DFT results

Task: estimate the DFT-r2SCAN result for a (100)-oriented surface of tetragonal MgGa (I4₁/a).
Answer: surface energy γ 0.64 J/m²

Q: What does DFT-r2SCAN give for a (10-2)-oriented surface of monoclinic PdPtCu (P2/m)?
A: The surface energy γ is 1.65 J/m².

Q: What does r2SCAN+rVV10 give for a (100)-oriented surface of monoclinic Cs₂PbO₂ (P2₁/c)?
A: The surface energy γ is 0.26 J/m².

Task: estimate the r2SCAN+rVV10 result for a (331)-oriented surface of cubic Li₂PdSb (F-43m).
Answer: surface energy γ 0.91 J/m²

Q: What does r2SCAN+rVV10 give for the (100) surface of BaPtP (P213)?
A: The surface energy γ is 0.96 J/m².

Q: What does r2SCAN+rVV10 give for the (001) surface of SrSnS3 (Pnma)?
A: The surface energy γ is 0.58 J/m².

Task: estimate the r2SCAN+rVV10 result for a (001)-oriented surface of monoclinic Zn₂(BO₃)(OH) (P2₁).
Answer: surface energy γ 0.69 J/m²

Q: What does r2SCAN+rVV10 give for a (111)-oriented surface of cubic rubidium antimonide (another termination) (remark: may be polar)?
A: The surface energy γ is 0.35 J/m².

Task: estimate the r2SCAN+rVV10 result for a (001)-oriented surface of orthorhombic Hf₂N₂S (Immm).
Answer: surface energy γ 1.24 J/m²

Task: estimate the r2SCAN+rVV10 result for a (001)-oriented surface of tetragonal SrLaRh₂Si₂ (P4/nmm).
Answer: surface energy γ 0.45 J/m²

Task: estimate the DFT-r2SCAN result for the (20-1) surface of HfZr2 (C2/m).
Answer: surface energy γ 1.82 J/m²

Q: What does r2SCAN+rVV10 give for the (100) surface of NbRhSb (Pnma)?
A: The surface energy γ is 1.41 J/m².

Task: estimate the DFT-PBE result for the (100) surface of CeN (Fm-3m).
Answer: surface energy γ 0.91 J/m²

Q: What does DFT-r2SCAN give for the (110) surface of Ca3AsO (Pm-3m)?
A: The surface energy γ is 0.33 J/m².

Task: estimate the r2SCAN+rVV10 result for a (0001)-oriented surface of rhombohedral Ca₃La₈N₉H₂ (R3m).
Answer: surface energy γ 0.59 J/m²

Task: estimate the DFT-r2SCAN result for the (001) surface of Li2PdH2 (I4/mmm).
Answer: surface energy γ 0.32 J/m²